Formula & Space group & System & Functional & Remark & Result \\
\hline
Rh₂Ni₅Al₇ & P2/m & neutral Al-on-Ni antisite defect (AlNi) (site 2 of 3), supercell size: 28 atoms & SOGGA & - & mean density of states in a window of roughly ±0.4 eV centred on EF 0.396 states/eV per atom \\
Fe₅Co₂Rh & I4/mmm & - & DFT-LDA & - & cell volume per atom 11.2 A^3/atom \\
La₂WN₄(010) surface & Fddd & 13.3 Å thick film & BEEF-vdW & - & IP 4.50 eV \\
H₄Mn₂P₂SO₉ & P1 & distant pair & DFT (PBEsol) & not the ground state; doubtful: the reference from which the result counts may be unsound & pairwise interaction energy ΔE_int (positive = repulsive) 0.359 eV \\
Ta₃O₇F(010) surface & Cmmm & 10.7 Å thick film & HSE06 hybrid DFT & - & mean NN distance 1.934 Å; separation of the film's two opposite outermost atomic planes 10.33 Å; shortest nearest-neighbor distance 1.869 Å \\
Mn₂PdNiSb₂ & R3m & vanadium at the Mn position (4-fold site), +2% biaxial strain in the (0001) plane (cubic {111}), 25% V substitution & DFT (PBEsol) & - & mean density of states in a window of roughly ±0.4 eV centred on EF 0.472 states/eV per atom; spin polarisation near the Fermi level 71.52 %; net spin magnetic moment per cell 14 μ_B; maximum local spin moment 3.798 μ_B \\
CaZnO₂ & P3₁21 & - & r2SCAN+D4 & - & calculated maximum gap around the Fermi energy 2.957 eV; calculated energy gap between occupied and unoccupied states 2.957 eV \\
HfGeO₄(100) surface & P4̄2₁m & 6.9 Å thick film & HSE06 hybrid DFT & - & mean NN distance 1.826 Å; separation of the film's two opposite outermost atomic planes 6.635 Å; shortest nearest-neighbor distance 1.735 Å \\
RhPt2Cu2Ni3 & C2/m & - & HSE06 hybrid DFT & - & mean density of states in a window of roughly ±0.4 eV centred on EF 0.703 states/eV per atom \\
Ti₄CoAl₃(010) surface & Cm & 7.5 Å thick film & DFT-LDA & doubtful: it includes the strain energy of another functional's geometry & surface energy 2.17 J m⁻² \\
Cs₂MgCl₄(100) surface & I4/mmm & 12.6 Å thick film & LAK & doubtful: it includes the strain energy of another functional's geometry & surface energy 0.26 J m⁻² \\
LiBa₂AgP₂ & P6̄m2 & - & SevenNet-0+D3(BJ) (machine-learned potential) & without LO-TO splitting & highest Γ-point phonon frequency 351 cm-1 \\